First-principles data

| Compound | Space group | Case | Theory | Effective mass of electrons [m₀] |
|---|---|---|---|---|
| Ca4N4Ti | P-1, no. 2 | under uniaxial strain of -3% in the [001] direction, other dimensions fixed | r2SCAN | 0.55 |
| Cu4Cd2SiGeS8 | Amm2 | - | r2SCAN | 0.19 |